First-principles data

HfZr$_{2}$TaS$_{8}$, neutral zirconium monovacancy (site 1 of 2) in a sheet, relative to the pure elements, supercell of 24 atoms
functional: PET-MAD-S 1.6 (machine-learned potential)
formation energy: 7.6 eV

SnGeSi$_{4}$ (Imm2)
functional: LDA
remark: doubtful: it includes the strain energy of another functional's geometry
formation energy: 0.1 eV/atom

Ru$_{2}$SnSeS$_{2}$ (Pc)
functional: PET-MAD-S 1.6 (machine-learned potential)
lowest optical phonon at the zone centre (negative if imaginary): 107.4 cm⁻¹

(001) RuPtGeSi surface (P2$_{1}$), film 4.9 angstroms in thickness
functional: PET-OMat-S (machine-learned potential)
surface energy: 1.1 J/m2

ordered In$_{0.4}$Al$_{0.6}$Sb (Cm), neutral antimony self-interstitial, relative to the pure elements, supercell of 30 atoms
functional: PET-OMat-S (machine-learned potential)
formation energy: 2.4 eV

MgZnBr4 (C2/m)
functional: PBE+D3(BJ)
mean electron effective mass: 0.34 m_e

ordered TiNiSi$_{0.75}$Ge$_{0.25}$ (P$\bar{4}$3m)
functional: PBE0
theoretical band gap: 1.7 eV

(001) CdAs surface (Pbca), film 12.3 angstroms in thickness
functional: LDA
remark: doubtful: it includes the strain energy of another functional's geometry
surface energy: 0.5 J/m2